amorphous multicomponent oxide with In, Ga and Zn cations in a mole ratio of 3:2:1, O atom (bonded to 2 In, 1 Ga and 1 Zn; 3.96 Å from the defect) at interstitial H (charge -1; as H on metal; nearest metals In at 1.9 Å, In at 1.9 Å, Zn at 2.7 Å, In at 3.2 Å and In at 3.3 Å) by r²SCAN (remark: such values missed their lab check; a learned potential made the glass; usually not the lowest form at this charge; the sign means little, as η is near 1) => quadrupole coupling C_Q of ¹⁷O 2.15 MHz, field-gradient asymmetry η 0.90
Al7BN8 (Cm), In on B's site, an ordered alloy by r²SCAN with HSE06 band edges (remark: a charge may not be stable; the carriers may be the host's own; the host's gap may be too narrow) => transition level above valence band (0/-2) 4.84 eV, transition level below conduction band (0/-2) 0.25 eV
reaction TiCpCl3(g) + 12 Al(CH3)2Cl(g) + 5 H2(g) → Al3Ti(s) + 6 Al(CH3)Cl2(g) + 3 AlCl(g) + 23 CH3(g) by ωB97M(2) with measured sublimation enthalpies and rev-vdW-DF2's formation energy of the solid (remark: the same calculation in ωB97M-V missed its lab check) => reaction enthalpy at 298 K 42.97 eV
Σ31 (7-32)[11-2] symmetric tilt grain boundary in CsCl-type NiAl by GGA-PBEsol (remark: not checked against measurements; a lower structure may exist) => grain boundary energy 1.167 J/m²